Calculated properties

[GGA-PBEsol] Ag7Zr6F31 (No. 148), -0.5% strain applied along the [11-20] axis: energy relative to the unstrained cell = 0.078 meV/atom, uniaxial stress, positive in tension = -0.400 GPa
[rVV10] graphite (carbon) (No. 194), +3% [11-20]/[0001] shear strain: energy relative to the unstrained cell = 0.107 meV/atom, shear stress = 0.129 GPa
[r²SCAN] N-Nb2O5 (C2/m), +2% biaxial strain in the (001) plane, other dimensions held: energy relative to the unstrained cell = 15.04 meV/atom, mean in-plane stress, positive in tension = 8.092 GPa
[GGA-PBEsol] Cu3Ag3In2 (R-3m), +1.5% biaxial strain in the (10-10) plane (remark: doubtful): energy relative to the unstrained cell = 1.851 meV/atom
[r²SCAN] CaZrSeO6 (No. 149), under biaxial strain of +1.6% in the (11-20) plane, other dimensions fixed: energy relative to the unstrained cell = 4.057 meV/atom, mean in-plane stress, positive in tension = 3.509 GPa
[PET-OMAD-S (machine-learned potential)] In2HfSiO7 (No. 8), -0.8% strain applied along the [001] axis: energy relative to the unstrained cell = 0.279 meV/atom, uniaxial stress, positive in tension = -0.795 GPa
[GGA-PBEsol] AuPTe (No. 8), +1.2% strain applied along the [010] axis: energy relative to the unstrained cell = 1.189 meV/atom, uniaxial stress, positive in tension = 1.402 GPa
[PET-OMat-S (machine-learned potential)] L10 NiPt (No. 123), under biaxial strain of +2.4% in the (100) plane: energy relative to the unstrained cell = 15.68 meV/atom, mean in-plane stress, positive in tension = 7.784 GPa